At the r²SCAN+rVV10 level, P-4m2 AlInP2(001) [zincblende (100)] on Pm-3m SrTiO3(100), fit 3 shows a work of separation of 1.21 J/m², a shortest interatomic distance across the interface of 2.12 Å and an interfacial dipole energy of -0.216 eV.
According to r²SCAN with HSE06 band edges, Al3Co on amorphous SiO2 (remark: a learned potential made the glass; doubtful) has a p-type SBH of 5.14 eV.
At the r²SCAN+rVV10 level, InSb(110) on CaCrO$_{4}$(100) shows a work of separation of 0.481 J/m², a shortest interatomic distance across the interface of 2.29 Å and an interfacial dipole energy of -0.481 eV.
According to r²SCAN+rVV10, Al(111) on NbO$_{2}$(101) has a shortest interatomic distance across the interface of 1.81 Å and an interfacial dipole energy of 0.541 eV.
According to r²SCAN+rVV10, P4/mmm MnPt(110) on P63/mmc NbSe2(0001) has a shortest interatomic distance across the interface of 2.49 Å.
According to r²SCAN+rVV10 with HSE06 band edges, Fm-3m TaN(100) on F-43m ScPtSb(100) (remark: this method failed a lab check: a barrier's change between two metals on one substrate) has an n-type SBH of 0.800 eV and a p-type SBH of -0.0229 eV.
At the r²SCAN+rVV10 level, double-layer MgMoTeO$_{6}$ shows a work of separation of 0.514 J/m², a tangential stiffness of 47.9 GPa/nm and a vertical distance between the layers' facing surface atoms of 1.27 Å.
At the r²SCAN+rVV10 with HSE06 band edges level, LaYO$_{3}$(001) on top of Xe(110) shows a hole barrier from LaYO$_{3}$ into Xe of 2.91 eV and an electron barrier from Xe into LaYO$_{3}$ of 2.29 eV.
According to r²SCAN+rVV10 with HSE06 band edges, Ru(0001) on Zr-ended CaZrO3(010) (orthorhombic perovskite structure) has an n-type SBH of 2.35 eV.
At the r²SCAN+rVV10 level, cubic La(111) on WSe$_{2}$(0001), fit 2 shows a shortest interatomic distance across the interface of 3.04 Å and an interfacial dipole energy of -0.726 eV.
At the r2SCAN level, GaTi$_{3}$N$_{2}$ in P6$_{3}$/mmc shows a strain ε of the best symmetry-retaining coincidence lattice with ZnO(0001) of 6.5 %, a minimal coincident interface area (MCIA) with ZnO(0001) at 2% tolerance of 145 Å², a misfit strain for the best simple symmetry-preserving match to ZnO(0001) of 7.9 % and a misfit strain for the best simple lattice match to ZnO(0001) of 7.9 %.
At the r²SCAN with hybrid band edges level, amorphous Ge0.7Zr0.3O2 on 4H-SiC (remark: a learned potential made the glass; this method failed a lab check: barrier for electrons) shows a conduction band offset (CBO, Ge$_{0.7}$Zr$_{0.3}$O$_{2}$ relative to 4H-SiC) of 0.520 eV.
At the r²SCAN+rVV10 with HSE06 band edges level, SrMg$_{2}$As$_{2}$(0001) on top of CsS(010) shows a hole barrier from SrMg$_{2}$As$_{2}$ into CsS of 0.506 eV and an electron barrier from CsS into SrMg$_{2}$As$_{2}$ of -0.339 eV.
According to r²SCAN+rVV10, TiAlN$_{2}$(110) [rock salt (100)] on cubic CdSe(110), fit 2 (remark: this method failed a lab check: work of separation) has a work of separation of 0.633 J/m².
According to dielectric-dependent PBE0, amorphous In0.5Y0.5O0.91N0.39 on 4H-SiC (remark: a learned potential made the glass) has a calculated band gap of the dielectric of 2.48 eV.
At the r²SCAN+rVV10 level, R-3m Ba3As2O8(01-12) on Cmcm AgCuS(110), fit 2 shows a work of separation of 0.757 J/m², a shortest interatomic distance across the interface of 1.93 Å and an interfacial dipole energy of -1.26 eV.